DFT results

## (V_O + F) complex near the SiO2/Si0.75Ge0.25(001) interface with Si0.75Ge0.25 coherently strained to Si, within Si0.75Ge0.25, 0.3 Å from interface no. 1
HSE06 hybrid DFT results
remark: one site in one model; this method missed its lab check
isotropic hyperfine coupling constant A_iso of the 29Si nucleus with the most spin density, charge state 0: -401.2 MHz

## an N vacancy with added 2 H near the interface of Si3N4 on the polar faces of GaN, 5.1 Å into the amorphous Si3N4 from interface 1, the Ga face, (0001), of GaN against Si3N4
HSE06 hybrid DFT results
remark: one site in one model; the passivant doesn't stay bonded at the defect; this method missed its lab check
isotropic hyperfine coupling constant A_iso of the 29Si nucleus with the most spin density, charge state +2: -493.3 MHz

## interstitial K near the Si(001)/Si4O5N2 interface, 0.3 Å into the Si from interface 2, bonded to 1 H + 2 N + 6 O at charge +1, bonded to 1 H + 2 N + 2 O + 2 Si at charge -1
HSE06 hybrid DFT results
remark: one site in one model; this method missed its lab check
isotropic hyperfine coupling constant A_iso of the 29Si nucleus with the most spin density, charge state 0: -169.5 MHz